First-principles data

Sc4Rh2CoZn (R-3m, No. 166), lanthanum replacing scandium (next to 1 Co, 4 Rh, 6 Sc and 3 Zn), site fraction 1/16 by optB88-vdW (remark: doubtful: it includes the strain energy of another functional's geometry) => substitutional energy 1.46 eV
Hf2GaN (R-3m), Ta substituting for Hf, 1 in 14 by r2SCAN => substitutional energy 1.14 eV
Mg2ScNbO6 (R3), Sn substituting for Nb, 1 in 4 by PBEsol => substitutional energy 5.97 eV
Ag9Al2Sn (P4/mmm, No. 123), gallium replacing aluminum, site fraction 1/4 by LDA (remark: doubtful: it includes the strain energy of another functional's geometry) => substitutional energy 0.33 eV
cadmium diarsenide (I4_122, No. 98), tantalum replacing cadmium, site fraction 1/8 by MACE-MPA-0 (machine-learned potential) => substitutional energy 1.85 eV
BaAuSn (P6_3/mmc, No. 194), lead replacing tin, site fraction 1/8 by MACE-MPA-0 (machine-learned potential) => substitutional energy 0.37 eV
Ba2CdPoO6 (Fm-3m, No. 225), iodine replacing polonium, site fraction 1/4 by AM05 (remark: doubtful: it includes the strain energy of another functional's geometry) => substitutional energy 0.17 eV
La3Ru2Sn7 (P2/m), Al substituting for Sn (site 2 of 4), 1 in 14 by PBEsol => substitutional energy 0.46 eV
C54 titanium disilicide (Fddd, No. 70), cerium replacing titanium, site fraction 1/12 by r2SCAN => substitutional energy 3.35 eV
L12 Ni3Sn (Pm-3m), As substituting for Sn, 1 in 8 by PBEsol => substitutional energy 0.08 eV
Al4As3Sb (I-42m), P substituting for As (site 1 of 2), 1 in 15 by HSE06 => substitutional energy -0.07 eV
perovskite zinc metagermanate (Pnma, No. 62), selenium replacing zinc, site fraction 1/8 by LDA (remark: doubtful: it includes the strain energy of another functional's geometry) => substitutional energy 4.94 eV
La2Pt2Ge3 (P2_1/m, No. 11), calcium replacing lanthanum (9-fold site), site fraction 1/8 by PET-OMAD-S (machine-learned potential) => substitutional energy 0.71 eV
AgInTe2 (I-42d), Rh substituting for Ag, 1 in 10 by r²SCAN+D3(BJ) => substitutional energy 1.26 eV
MgLa2Al (P4/mmm), Zn substituting for Al, 1 in 8 by r2SCAN => substitutional energy 0.09 eV
Mn2Co21B6 (Fm-3m), Zn substituting for Co (3-fold site), 1 in 21 by PET-OMat-S (machine-learned potential) => substitutional energy 0.73 eV
Ca2Pd2Si (Fdd2, No. 43), scandium replacing calcium, site fraction 1/12 by SevenNet-0 (machine-learned potential) => substitutional energy 0.05 eV
Pt3Ni5 (Cmmm, No. 65), gold replacing platinum (next to 8 Ni and 4 Pt), site fraction 1/12 by N12 (remark: doubtful: it includes the strain energy of another functional's geometry) => substitutional energy 0.53 eV
Hf4SiN2 (Cmcm, No. 63), germanium replacing silicon, site fraction 1/4 by r2SCAN => substitutional energy 0.18 eV
In4Ga4Se7Te (P1), Tl substituting for In (site 1 of 4), 1 in 8 by HSE06+D3(BJ) (remark: doubtful: it includes the strain energy of another functional's geometry) => substitutional energy 0.80 eV
Zr7C2N5 (P-1, No. 2), phosphorus replacing nitrogen (site 1 of 3), site fraction 1/10 by SevenNet-0 (machine-learned potential) => substitutional energy 2.20 eV
Pb3Zr2TiO9 (Cm, No. 8), silver replacing lead (7-fold site), site fraction 1/9 by MACE-MPA-0 (machine-learned potential) => substitutional energy 2.44 eV
BaAs2 (Pc, No. 7), antimony replacing arsenic (site 4 of 6), site fraction 1/24 by BEEF-vdW (remark: doubtful: it includes the strain energy of another functional's geometry) => substitutional energy 0.22 eV
Zr3GeN (Cmcm), O substituting for N, 1 in 6 by r²SCAN+D3(BJ)-ATM => substitutional energy -1.67 eV